Simulation summary

According to HSE06, a Ge atom occupying a La lattice site in hexagonal La2O3 (charge 0, spin 1/2, about C3v symmetry, nucleus: La with 7 O at 2.34 to 2.78 Å, 6.65 Å from the atom with the most spin) (remark: this charge is never the stable one; the isotropic part lacks core polarization) has an isotropic ¹³⁹La hyperfine coupling a of 5.65 MHz and an axial ¹³⁹La hyperfine coupling b (A∥ = a + 2b) of 0.13 MHz.